crystal, space group, theory, result
monoclinic potassium calcium neptunium selenide K2CaNpSe4, #10, r2SCAN+rVV10, average Bader volume per K atom 21.5 Å3; average Bader volume per Ca atom 13.9 Å3; average Bader volume per Np atom 20.6 Å3; average Bader volume per Se atom 39.2 Å3
cubic intermetallic Sr11Ga4Sn3, #225, r2SCAN meta-GGA, average Bader volume per Sr atom 26.3 Å3; average Bader volume per Ga atom 38.7 Å3; average Bader volume per Sn atom 64.6 Å3